Computed values

| compound | symmetry | system | theory | remark | result | observed |
|---|---|---|---|---|---|---|
| ordered WS1.25Se0.75 | Cm | substitutional Sb impurity at the W site (SbW) (site 2 of 4), 12.5% Sb-doped | r2SCAN+D3(BJ) | - | cell parameter a 25.74 angstrom; unit-cell edge length b 3.301 angstrom; lattice constant c 5.693 angstrom; mean distance between the dopant and its 6 nearest neighbours 2.614 angstrom; change in cell volume per atom 3.910 % | - |
| cubic InN | - | - | GGA-PBEsol | - | cell parameter a 4.980 angstrom; ρ 6.930 g/cm3; average nearest-neighbour interatomic distance 2.156 angstrom; minimum atomic pair distance r_min 2.156 angstrom | a = 4.98 Å (cubic, 300 K), density 6.97 g/cm³ (cubic, X-ray) |
| TiSiC2 | R3m | - | r²SCAN | - | computed largest energy gap near the Fermi level 1.557 eV; computed energy gap between occupied and unoccupied states 1.557 eV | - |
| Zn6As3BrCl2(10-10) slab | P31m | t_film = 12.3 Å | GGA-PBEsol | - | E_surf 0.13 J/m^2 | - |
| MnV2(0001) slab | P-3m1 | t_film = 13.0 Å | LDA (VWN) | doubtful: it includes the strain energy of another functional's geometry | E_surf 3.25 J/m^2 | - |
| ordered InP0.25As0.75 | Amm2 | substitutional Pb impurity at the In site (PbIn) (next to 2 As and 2 P), 6.25% Pb-doped | GGA-PBEsol | - | cell parameter a 4.291 angstrom; unit-cell edge length b 8.584 angstrom; lattice constant c 12.12 angstrom; mean distance between the dopant and its 4 nearest neighbours 2.751 angstrom; change in cell volume per atom 1.406 % | - |
| anatase HfO2 | - | neutral vacancy on the Hf sublattice (VHf), 30-atom host supercell | r²SCAN | - | average outward movement of the atoms coordinating the defect site 0.190 angstrom; maximum change in position of a host atom 0.272 angstrom | - |
| TaC | P63mc | substitutional P impurity at the Ta site (PTa) (site 2 of 2), 1/16 substitution | GGA-PBE | - | DOS within ~0.4 eV of EF 0.347 states/eV per atom | - |
| TiWO4(001) slab | P21/c | t_film = 9.8 Å | GGA-PBE | - | electron affinity (EA) 4.60 eV | - |
| Sn2Si3C2Ge3 | Cm | substitutional Ga impurity at the Sn site (GaSn) (3-fold site), 1/6 substitution | r²SCAN | - | substitution energy E_sub -0.57 eV | - |
| LaYSi2O7 | C2 | - | MACE-MPA-0 (machine-learned potential) | - | volume 14.1 Å3/atom | - |
| rutile VO2 | - | - | GGA-PBE | - | heat of formation -2.36 eV atom⁻¹ | formation enthalpy -713 kJ/mol (tetragonal) |
| SnSi2O6 | C2/c | neutral Sn vacancy, 36-atom cell | PBEsol+D3 | - | net spin magnetization integrated over the cell 4 Bohr magnetons; maximum local spin moment 0.977 Bohr magnetons | - |
| PtPdGeSi | P21/m | - | GGA-PBE | doubtful: it includes the strain energy of another functional's geometry | heat of formation -0.52 eV atom⁻¹ | - |
| ZnGeCl6 | - | neutral vacancy on the Zn sublattice (VZn) in a sheet, 32-atom host supercell | GGA-PBE | - | ionization potential 7.69 eV | - |
| Al7Co | C2/m | - | EAM (force field) | - | Voigt–Reuss–Hill shear modulus 26.98 GPa; Hill Young's modulus EH 73.06 GPa | - |
| SiC | I4/mmm | substitutional N impurity at the C site (NC), +2% biaxial strain in the (001) plane, 1/16 doping | LDA | doubtful | DOS within ~0.4 eV of EF 0.076 states/eV per atom | - |
| GaIn2Se2S | Cm | 2D sheet, layer number N = 1 | HSE06@PBE | - | ionization potential 6.49 eV | - |
| ZnLiPSe4 | I-4 | - | rev-vdW-DF2 | - | average electron effective mass 1.01 m_e | - |
| WSTe | Pm | sheet, 2 layers | PBE+D3(BJ) | - | computed band gap Eg 0.00 eV | - |
| rock-salt ZnO | - | substitutional Mg impurity at the Zn site (MgZn), 1/16 substitution | HSE06@PBE | - | computed largest energy gap near the Fermi level 2.577 eV; computed energy gap between occupied and unoccupied states 2.577 eV | undoped ZnO (hexagonal (C6v)): band gap 3.44 eV (single crystal, direct) |
| TaSiAs | P4/nmm | under +1% of biaxial strain in the (001) plane | GGA-PBE | - | DOS within ~0.4 eV of EF 0.247 states/eV per atom | - |
| hcp Cu(0001) slab | P63/mmc | t_film = 8.3 Å | GGA-PBE | - | work function Φ 4.74 eV | Cu (Fm-3m): work function 4.5 eV (photoelectric) |
| Pb3SSe2(001) slab | Immm | t_film = 13.0 Å | GGA-PBE | - | E_surf 0.27 J/m^2 | - |
| GeSb2SeTe3 | R3m | 2D sheet, layer number N = 1 | r2SCAN+rVV10 | - | computed Eg^dir 0.602 eV | - |
| RuAg2 | Fm-3m | (111) surface, 7.2 Å film | PET-OMat-S (machine-learned potential) | - | E_surf 0.77 J/m^2 | - |
| beta-Ga2O3(100) slab | - | t_film = 17.9 Å | RPBE | doubtful: it includes the strain energy of another functional's geometry | E_surf 0.24 J/m^2 | - |
| ordered Hf0.5Ti0.5O2(100) slab | I-4m2 | t_film = 7.8 Å | HSE06 | - | computed band gap Eg 4.70 eV | Hf0.5Ti0.5O2 (orthorhombic, Pbcn): optical gap 3.42 eV (film, annealed, indirect allowed transition, XPS Hf:Ti 0.38:0.62, optical absorption) |
| HfTa2C3 | P-3m1 | - | MACE-MPA-0 (machine-learned potential) | - | volume 11.5 Å3/atom | - |
| Ga2Li3(0001) slab | R-3m | t_film = 13.8 Å | GGA-PBEsol | - | E_surf 1.89 J/m^2 | - |
| TiN | - | film, in (110) orientation,, t ≈ 9 Å, outermost Ti atoms replaced with Ta | GGA-PBEsol | - | net magnetization 0.00 μB per atom | - |
| ZnMgSSe(11-20) slab | P3m1 | t_film = 6.0 Å | LDA | - | ionization potential 6.19 eV | - |